DFT results

Task: estimate the DFT (PBEsol) result for A15 V₃Ge [Pm3̄n, No. 223] (+2% strain applied along the [111] axis).
Answer: calculated energy gap 0.00 eV
In the lab, unstrained V3Ge (A15, Pm-3n) shows a band gap of 0 eV (a metal, no gap).

Q: What does vdW-DF-cx give for AlYIn₂N₄ [I4̄2m, No. 121]?
A: The CBM effective mass is 0.19 m₀.

Task: estimate the DFT-LDA result for Au₆CoSi [P4/mmm, No. 123].
Answer: mass per unit volume 16.76 g/cm^3, ⟨d_NN⟩ 2.773 Å and Au-site bond length averaged over the 12 nearest neighbours 2.814 Å

Q: What does DFT-LDA give for delafossite AgInO2 [R-3m]?
A: The min. optical phonon freq. at Γ (imag. as negative) is 87.80 cm⁻¹.